DFT results

| compound | space group | system | theory | remark | result |
|---|---|---|---|---|---|
| interstitial H in non-crystalline Ga-Zn oxide of metal ratio Ga:Zn = 5:1 | - | charge -1, with H bonded to Ga at 1.54 Å, Ga at 1.81 Å, and 2.41 Å from the nearest O | r2SCAN | a learned potential made the glass; this method's wavenumbers just missed their lab check | highest harmonic wavenumber of H 2118 cm⁻¹; net Bader charge of H -0.43 e |
| tetragonal GeO₂ | - | missing germanium atom (v_Ge), charge -3, spin 1/2, about C1 symmetry, nucleus: Ge with 6 O at 1.74 to 1.97 Å, 1.91 Å from the atom with the most spin | HSE06 | the isotropic part lacks core polarization | isotropic hyperfine coupling A_iso of the ⁷³Ge nucleus 10.3 MHz; anisotropic ⁷³Ge hyperfine coupling constant b (A∥ = a + 2b) 0.34 MHz |
| freestanding (100)-oriented brookite (Pbca) TiO₂ film 6 cation layers thick | - | indexed on a 9.2 × 5.4 × 5.1 Å cell, with 3 H2O taken up on each face per 28 Å² cell | r2SCAN+rVV10 | not checked against measurements | surface stress along the 5.12 Å cell edge (tensile positive) -3.51 N/m; surface stress perpendicular to the 5.12 Å cell edge (tensile positive) -0.24 N/m; absolute value of the shear surface stress τxy with x parallel to the 5.12 Å lattice vector 0.36 N/m |
| NO overlayer on tetragonal MoSi₂(112) with Si termination | - | 1.24 nm² cell | RPBE//rev-vdW-DF2 | not checked against measurements; the surface itself rearranges | integral adsorption energy per adsorbate at 3.2 nm⁻² (negative if bound) -1.85 eV; integral adsorption energy per adsorbate at 4.8 nm⁻² (negative if bound) -1.87 eV; integral adsorption energy per adsorbate at 9.7 nm⁻² (negative if bound) -1.60 eV |
| O-covered Mo(110) (0.50 ML, threefold sites, 2×1) | - | C atom (bonded to H and 2 C; one of 3 alike) of intact adsorbed pyridine, coverage 0.89 per nm² | PBEsol ΔSCF on r2SCAN+rVV10 geometries | not checked against measurements | core-level C 1s binding-energy shift (relative to C bonded to H and 2 C in gaseous pyridine, 1.39 and 1.39 Å from its heavy neighbours, after adding the adsorbate-free surface's work function) -0.99 eV |
| amorphous phase of Ga₂O₃ | - | reaction Ga-O + H2O → Ga-OH + H-O of one molecule with one Ga-O bond, at one 1.82 Å bond picked as typical, with the attacked Ga bonded to 4 O, and the leaving O to 3 Ga at angles of 119° and 133° to the bond | r2SCAN+rVV10 | this method missed its lab check on reaction energies; a learned potential made the glass; other bonds change too; the search is unsure in glasses with a metal; the attacked bond doesn't fully break | energy change on reaction, starting from the free gas and the gas-free glass (negative when favoured) -0.35 eV |
| clean NiSi(010) (Pnma setting, b the shortest axis) | - | surface Ni atom (bonded to 4 Si, and to In of the adsorbate; 0.1 Å below the adsorbate-free surface's top heavy atom; one of 2 alike) beside reacted InMe3 (split into CH3In (on Ni and Si) and 2 × CH3 (on Si)), coverage 0.89 per nm² | RPBE ΔSCF on r2SCAN+rVV10 geometries | its lab check passed, but had no case like this; the thin slab distorts; the surface is metastable, as it has a lower form; other products may be lower | ΔEB(Ni 2p3/2) relative to the substrate line -0.82 eV |
| cubic NiAl | Pm3̄m | palladium incorporated on the aluminum sublattice (Pd_Al) | LAK + defect scattering theory | not checked against measurements | residual resistivity per atomic percent in the dilute limit 4.58 μΩ cm per at.% |
| transition state for the gas-phase protolysis reaction HfCl₄ + HCOOH → Hf(HCOO)Cl₃ + HCl | - | singlet path | ωB97X-D3(BJ) | - | magnitude of the imaginary vibrational frequency 129 cm⁻¹; Hirshfeld fragment charge (first reactant) 0.09 e |
| the gas-phase dissociative electron attachment e⁻ + LiBr → Li + Br⁻ | - | - | PBE0-D3(BJ)//ωB97X-D3(BJ) | not checked against measurements | thermochemical reaction threshold ΔE(0 K) 0.80 eV |
| second transition state in the aqueous cleavage of the Si-C bond of Si(OSiH3)3-CH3 (a cluster model of a low-k organosilicate) by OH⁻ with N(CH3)4⁺ | - | 3 further explicit waters, etchant at 1 mol/L, its parts already together, associative path; at this point: Si-C breaks and H transfer | B3LYP-D4/C-PCM | - | interatomic distance r(Si-C) for the bond to the departing group 2.609 angstrom; magnitude of the imaginary vibrational frequency 631 cm⁻¹ |
| gas-phase reaction AlH2(CF3) → AlH(CF3) + H | - | - | ωB97M-V//PBE0-D3(BJ) | not checked against measurements | bond dissociation enthalpy (BDE) at 298 K 358.4 kJ/mol; reaction Gibbs energy, ΔrG, at T = 298 K and p = 1 bar 326 kJ/mol; reaction Gibbs energy, ΔrG, at T = 500 K and p = 1 bar 302 kJ/mol; reaction Gibbs energy, ΔrG, at T = 700 K and p = 1 bar 279 kJ/mol |
| the bcc W(110) / 7 S atoms per nm² / bcc W(110) junction | - | listed from the bottom up, close-packed rows parallel | r2SCAN | an idealized interface | Bader charge per area on the S (positive = electron loss) -6.8 e/nm² |
| cubic Au | Fm3̄m | hydrogen interstitial defect (Hᵢ), most stable site, H taken from H2 gas | r2SCAN+rVV10 on rescaled r2SCAN geometries | - | dissolution energy neglecting zero-point vibrations 0.90 eV; impurity solution energy after r2SCAN zero-point correction 0.89 eV |
| free-standing θ-Al₂O₃(2̄01) slab (C2/m) with 6 cation layers | - | indexed on a 11.8 × 2.9 × 5.6 Å cell, bare | one-shot HSE06 on r2SCAN+rVV10 orbitals and geometries | this method missed its lab check; the k-mesh can miss a band edge | ionisation energy from the bulk band edge (mean of both faces) 9.10 eV |
| gas-phase dissociative electron attachment e⁻ + ZrCp(NH2) → Zr(NH2)⁻ + Cp | - | - | B2GP-PLYP-D3(BJ)//ωB97X-D3(BJ) | not checked against measurements; spin-contaminated | thermochemical reaction threshold ΔE(0 K) 4.30 eV |